Calculated properties

## amorphous In-Ga mixed oxide with a molar In-to-Ga ratio of 1:5, O atom (bonded to 1 In and 3 Ga; to 1 In and 2 Ga without the defect; 2.97 Å from the defect) at interstitial H (charge -1; as a hydroxyl; nearest metals Ga at 2.3 Å, Ga at 2.5 Å, Ga at 2.6 Å, Ga at 2.7 Å and Ga at 2.9 Å)
HSE06 on r2SCAN geometries results
remark: such values missed their lab check; a learned potential made the glass; metals trap two of the electrons, and in HSE06 such forms are almost never as stable as charge +1; includes a lasting rearrangement of the glass
¹⁷O QCC (C_Q): 3.96 MHz

## solution-phase oxidation of the Ge-Ge linkage of Ge(OH)3-GeH3 (a molecular cluster representing germanium) by CH3C(O)OOH together with HF in water, 3 further explicit waters, etchant at 1 mol/L, its parts already together, an alternative to the lowest path found, multistep oxidation
ωB97M-V/SMD//B3LYP-D4 results
remark: this method missed its lab check; probably too high, as this functional overestimates saddles with a long O-O bond; ωB97M-V's barriers for Ge and SiGe are far above those from measured etch rates
Gibbs free energy barrier at 25 °C (largest rise from the reactants or any preceding minimum): 106.4 kJ mol⁻¹

## clean β-Si3N4(0001) slab, band of the C-H stretch of CH3 bonded to two Si (the highest in wavenumber of 3 such; one mode per cell) at the reacting site after the step SiMe3(NMe2) → SiMe3* + NMe2*, 1.5 nm² cell
r2SCAN+rVV10 results
remark: such values missed their lab check in r2SCAN+rVV10; the product may have lower forms
harm. freq.: 3140 cm-1
anharmonic wavenumber ν̃_anh (Morse approximation): 2925 cm-1
ω_harm (D in place of H): 2319 cm-1

## hexagonal Pd2 Si1 (P-62m), vacancy-mediated migration of Pt, on Pd's site, paired with a vacancy of Pd, rich limits set by the pure elements or spontaneous vacancies, ignoring other compounds
PBEsol on r2SCAN geometries results
remark: the same calculation in r2SCAN missed its lab check; diffusion in real samples may be far faster
Pd-rich activation energy for diffusion via equilibrium vacancies: 2.92 eV
Si-rich activation energy for diffusion via equilibrium vacancies: 1.77 eV